DFT results

Task: estimate the DFT (r2SCAN) result for CmO2 [Fm-3m] (biaxially strained by -1.5% in the (111) plane).
Answer: volume 13 Å³/atom

Q: What does DFT (r2SCAN) give for Ca3BiO6 [R-3]?
A: The near-Fermi-level density of states (DOS, window half-width ≈ 0.2 eV) is 1.272 states/eV per atom.